O2 Sr1 Zn1 (No. 123) by r²SCAN -> heat of formation -2.16 eV per atom
Co5 Ge1 Ni1 Si1 (No. 11) by r²SCAN -> heat of formation -0.13 eV per atom
Al16 Pd7 Zr6 (No. 225) by r²SCAN -> heat of formation -0.67 eV per atom
SrCuF4 (Pnma) by r²SCAN+rVV10 -> heat of formation -3.04 eV per atom